bromine–cesium neutral-atom pair in isolation, lowest state found, head-on (180° c.m. scattering), c.m. energies by scalar-relativistic ωB97M-V (remark: not checked against measurements) => minimum internuclear distance at a collision energy of 1000 eV 0.691 Å, minimum internuclear distance at a collision energy of 3000 eV 0.4841 Å
free-standing monolayer 1H-MoS2 with a 21.8°, S-S-bonded 5-7 tilt boundary and one adsorbed Cr atom by rev-vdW-DF2 on r2SCAN+rVV10 geometries (remark: the same calculation in r2SCAN+rVV10 missed its lab check) => binding energy at the most stable site, relative to the free atom (positive = bound) 5.02 eV, transition-state energy for penetration relative to the free atom -3.54 eV, most favourable site energy, adatom on the perfect sheet taken as zero -3.64 eV, energy difference between the penetration transition state and an adatom on the pristine sheet, positive if the transition state is higher -2.15 eV
amorphous Ru50Ta50, without spin by DFT-r2SCAN (remark: not checked against measurements; a learned potential made the glass) => ρm 14.50 g/cm^3, density of states at the Fermi level 0.72 states/(eV atom)
amorphous In-Zn oxide (In:Zn = 1:3), O atom (bonded to 2 In and 2 Zn; to 2 In and 1 Zn without the defect; 3.36 Å from the defect) at an O vacancy (charge 0; the missing O was bonded to 1 In and 3 Zn; nearest metals Zn at 1.7 Å, In at 1.9 Å, Zn at 2.1 Å, Zn at 2.4 Å and Zn at 3.2 Å) by DFT-r2SCAN (remark: such values missed their lab check; a learned potential made the glass; it may ionize in a larger cell; the sign means little, as η is near 1) => ¹⁷O quadrupole coupling constant (C_Q) 4.10 MHz, quadrupolar asymmetry 0.96
the gas-phase dissociative electron attachment e⁻ + In(NH2)3 → In(NH2)2⁻ + NH2 by ωB97M-V//ωB97X-D3(BJ) (remark: not checked against measurements) => 0 K thermochemical threshold energy 1.27 eV
C on O's site in a stack of amorphous SiO2 between W(110) electrodes with 1.8 more O per nm², 1.2 Å from the electrode's outer plane at interface 1, at a site bonded to 1 Si + 2 W, 8.8×10¹³ per cm² by DFT-PBEsol (remark: one site in one model; only its sign was checked against measurements) => ΔΦB,n (> 0 when the effective work function increases) 0.07 eV
3C-SiC (F-43m) with In on 6.25% of the C sites (3.0×10²¹ cm⁻³), periodic array of neutral dopants, at the undoped r2SCAN lattice, no spin-orbit coupling by LAK on r2SCAN geometries (remark: not checked against measurements) => band velocity relative to the undoped band's (corrected for the array's band folding, valence band, at the level that one hole per dopant would reach) 0.99, unfolded VB spectral weight retention at the one-hole-per-dopant level 56 %, share of the band on In (valence band, at the level that one hole per dopant would reach) 0.7 %, share of the band on the replaced atom before doping (valence band, at the level that one hole per dopant would reach) 4.5 %
Os (P63/mmc), free-standing 0.48 nm diameter [10-10] nanowire, 6 atoms per repeat by RPBE on rescaled r2SCAN geometries => density of states at the Fermi level 1.67 states/(eV atom)